{"compound": "amorphous ternary oxide containing indium and gallium in a mole ratio of 3 to 1", "system": "In atom (bonded to 6 O; 3.49 Å from the defect) at interstitial H (charge -1; as H on metal; nearest metals In at 1.8 Å, In at 1.9 Å, Ga at 2.8 Å, Ga at 3.2 Å and In at 3.5 Å)", "method": "r2SCAN", "remark": "such values missed their lab check, which had only other elements; a learned potential made the glass; usually not the lowest form at this charge; the sign means little, as η is near 1", "C_Q (e²qQ/h) of ¹¹⁵In [MHz]": -234, "electric field gradient asymmetry parameter": 0.98}
{"compound": "CaSi2", "space_group": "R-3m", "system": "0.2 at.% excess Si", "method": "PBEsol + transition-state theory with r²SCAN vibrations", "remark": "the same calculation in r2SCAN missed its lab check on diffusion in compounds; a lower path may exist", "in-plane (basal) diffusion activation energy Q at 300 °C for net transport of entire formula units (not tracer diffusion) [eV]": 1.36, "common logarithm of the basal-plane net-transport diffusivity (not the tracer value) of whole formula units in cm²/s at 100 °C": -19.6, "common logarithm of the basal-plane net-transport diffusivity (not the tracer value) of whole formula units in cm²/s at 300 °C": -12.9, "common logarithm of the basal-plane net-transport diffusivity (not the tracer value) of whole formula units in cm²/s at 400 °C": -11.3}
{"compound": "clean Si(100)-p(2×2) (buckled dimers) + 0.8 HF/nm²", "system": "recoil ejection of F from the surface, T = 0 K, cell area A = 1.18 nm², outward recoil ⊥ surface, outermost F bound to 1 surface Si", "method": "r2SCAN", "remark": "Bader's method divides the host's own bonds unreliably", "average net atomic charge (Bader) per Si atom bonded to it before the recoil is applied [e]": 0.84}
{"compound": "bare Mo(110) versus amorphous SiO2 with 4.1 OH per nm²", "system": "initial uptake of tricarbonyl(cycloheptatriene)molybdenum after the inhibitor pyridine (100 Pa; a full layer wherever it stays), precursor at 10 Pa", "method": "transition-state theory on r²SCAN+rVV10 (no better than guessing on published processes)", "remark": "this method missed its lab check on sticking probabilities; first steps on ideal surfaces, not a film's selectivity; one patch of a glass that a learned potential made; the limits are for a further step that takes 1 s or no time; the slab has a lower form; this approach missed its lab check on selectivity; uptake on Mo(110) is rough; uptake on SiO2 may be too low", "lower limit of log_10[R_uptake(Mo(110))/R_uptake(SiO₂)] at 250 °C": -24.5, "lower limit of log_10[R_uptake(Mo(110))/R_uptake(SiO₂)] at 350 °C": -20.9, "upper limit of log10(R_Mo(110)/R_SiO₂) for uptake at 250 °C": -21.8, "upper limit of log10(R_Mo(110)/R_SiO₂) for uptake at 350 °C": -16.5}
{"compound": "NiPdTe", "space_group": "Pnma", "system": "r2SCAN structure, axes b < c < a", "method": "r²SCAN with spin–orbit coupling + Boltzmann transport with a constant mean free path", "remark": "the same calculation in r2SCAN missed its lab check", "ordinary RH at 295 K (H ∥ a, low-field limit, negative if electron-like) [×10⁻¹⁰ m³/C]": -2.59, "ordinary low-field Hall coefficient RH for B ∥ b at 295 K (negative for electrons) [×10⁻¹⁰ m³/C]": -4.39, "low-field ordinary RH (295 K, H ∥ c) [×10⁻¹⁰ m³/C]": 0.936, "ordinary Hall effect (OHE) coefficient averaged over orientations at 295 K (weak field, negative for electrons) [×10⁻¹⁰ m³/C]": -2.01}
{"compound": "amorphous Al2O3 with 7.2 OH per nm²", "system": "MoO2Cl2 adsorbed on a full inhibitor layer of hexanethiol (bound by HexSH + OH* → C6H13S* + H2O; 4.5 per nm²), 1.11 nm² cell, gas at 10 Pa", "method": "transition-state theory on rev-vdW-DF2//r²SCAN+rVV10", "remark": "not checked against measurements; one patch of a glass that a learned potential made; the slab has a lower form; with estimated vibrations", "log₁₀ of the equilibrium fractional surface coverage of the undissociated molecule at 400 °C, reactions excluded": -11.9}
{"compound": "reaction cyclo[C(CHC)CCHCHCH]* → cyclo[C(CHC)CCCHCH]* + H* on Al-terminated RuAl(100)", "method": "r²SCAN+rVV10//rev-vdW-DF2", "remark": "not checked against measurements", "ΔE_rxn (species adsorbed separately) [eV]": 0.39}
{"compound": "orthorhombic ordered Hf₀.₅Zr₀.₅O₂", "space_group": "Cmmm", "system": "substitutional Al impurity at the Zr site (Al(Zr)), dopant-favourable growth limit, (Δμ_Al, Δμ_Zr) = (-6.62, -9.04) eV with respect to the elements", "method": "r²SCAN with HSE06 band edges + a polaron self-interaction correction", "remark": "the host itself is unstable; the chemical potentials are unsure; not checked against measurements", "formation energy at the VBM for charge state 0 [eV]": 2.15}